rhombohedral AgScSe2 (silver scandium selenide) (space group R-3m), (0001) face
functional: r2SCAN+rVV10
ionization energy: 4.46 eV

orthorhombic Tl2TiO3 (thallium titanium oxide) (space group Cmcm)
functional: r2SCAN+rVV10
density: 8.04 g/cm³
energy above competing phases: 47 meV/atom
cohesive energy: 5.07 eV/atom